First-principles data

* rhombohedral ordered Sc0.5Al0.5N in R-3m, pressure: 16 GPa: r²SCAN cell volume per atom 9.3 Å³/atom
* O3-type sodium cobalt oxide: r²SCAN cell volume per atom 9.3 Å³/atom
* monoclinic K4AuHCl2 in P2/m: PBEsol elastic Debye temperature θ_D 177.8 K
* tetragonal RuIn3 in P42/mnm: optPBE-vdW calculated E_gap 0.23 eV
* rhombohedral ordered Cd0.8Hg0.2S in R3m, pressure: 8 GPa: AM05 cell volume per atom 22.8 Å³/atom
* MgScRh4 in F-43m, on the lattice of MgLaRh4: PBEsol density of states N(E) averaged over approximately E_F ± 0.2 eV 0.863 states/eV per atom, direction-averaged Drude plasma frequency 4.239 eV, directionally averaged resistivity–mean free path product 11.88 10⁻¹⁶ Ω m²
* tetragonal Al3NP2 in P-4m2, uniaxial ε_[001] = +3%, ε_⊥ = 0: PET-MAD-S 1.6 (machine-learned potential) E_strained − E_unstrained 7.320 meV atom⁻¹, uniaxial stress (+ tensile, − compressive) 4.702 GPa
* rhombohedral Ti2GaC in R-3m: r²SCAN+rVV10 cell volume per atom 13.5 Å³/atom
* monoclinic YCO in C2/m: r²SCAN (remark: without LO-TO splitting) highest-frequency Γ mode without LO–TO splitting 1943 cm⁻¹
* orthorhombic ordered Ba0.75Sr0.25 in Pmm2: PBEsol a 4.298 Å, lattice constant b 7.062 Å, cell length c 7.439 Å, mass per unit volume 3.674 g/cm3, mean distance to the closest neighbouring atom 4.288 Å
* tetragonal ordered CoAl0.75Ga0.25Ge in I4mm: r²SCAN density of states N(E) averaged over approximately E_F ± 0.4 eV 0.348 states/eV per atom, spin polarization around the Fermi energy 16.70 %, maximum atom-resolved spin moment 0.675 μ_B
* tetragonal Fr2NbOF5 in I4mm: PBEsol low-frequency dielectric constant 7.7